BaIr2PdGa4 [R-3m, No. 166], (11-20)-oriented surface, 10.6-Å-thick slab by r2SCAN (remark: doubtful) -> density of states N(E) averaged over approximately EF ± 0.2 eV 0.466 states/eV per atom
alpha-molybdenum diboride [P6/mmm, No. 191], (11-20)-oriented surface, 7.5-Å-thick slab by r2SCAN -> density of states N(E) averaged over approximately EF ± 0.2 eV 0.639 states/eV per atom
Hf2MoPd [Fm-3m, No. 225], (110)-oriented surface, 6.9-Å-thick slab by PBEsol -> density of states N(E) averaged over approximately EF ± 0.2 eV 0.946 states/eV per atom
K2CdPbO4 [P2/m, No. 10] by B3LYP -> computed energy gap between occupied and unoccupied states 2.452 eV
Y2CrCo2Al [C2/m, No. 12] by TASK -> computed Eg 0.00 eV
cesium hexafluoroaurate(V) [R-3, No. 148], (11-20)-oriented surface, 4.0-Å-thick slab by r2SCAN -> IP 8.99 eV
BaZn2GaP [I4mm, No. 107], neutral vacant P site, 25-atom simulation cell by r2SCAN -> mean outward NN displacement Δr around the defect 0.210 Å, largest host-atom relaxation distance 0.376 Å
Ta2CuAl5 [P4/mmm, No. 123] by HSE03 -> density of states N(E) averaged over approximately EF ± 0.4 eV 0.399 states/eV per atom
HfZrSn2S8 [I-4m2, No. 119], neutral vacant Sn site (site 1 of 2), 24-atom simulation cell by DD-r2SCANH -> computed widest gap in the density of states around EF 0.990 eV, computed energy gap between occupied and unoccupied states 0.990 eV
ordered W0.5Mo0.5 [P4/nmm, No. 129], (100)-oriented surface, 6.7-Å-thick slab by r2SCAN+SOC -> vacuum work function 4.81 eV
BaSrHfS4 [P21/m] by HSE06 -> computed Eg 3.44 eV
Ba4Bi2O [P21/m], neutral Ba vacancy (site 2 of 3), 28-atom cell by PBEsol+D3 (remark: doubtful: the cell, or its vacuum, may be too small for this result) -> computed widest gap in the density of states around EF 0.652 eV, computed energy gap between occupied and unoccupied states 0.652 eV
Y8Si3Te3Se [R-3m, No. 166], neutral vacant Y site (6-fold site), 30-atom simulation cell by r2SCAN -> density of states N(E) averaged over approximately EF ± 0.4 eV 0.410 states/eV per atom
Ti3Ru2 [P4/mmm], (110) surface, 8.6 Å film by HSE06 -> vacuum work function 4.40 eV
CdZn4SeTe4 [Imm2, No. 44], (100)-oriented surface, 6.4-Å-thick slab by BEEF-vdW -> computed minimum vertical band gap 1.671 eV
NaCl-type tin(II) selenide, W replacing Sn, 1-in-16 replacement by r2SCAN+rVV10 (remark: doubtful: the moment doesn't fit the electron count, so bands are partly filled on this k-mesh) -> total spin magnetic moment of the cell 3.185 μB, highest spin magnetic moment among all atomic sites 2.047 μB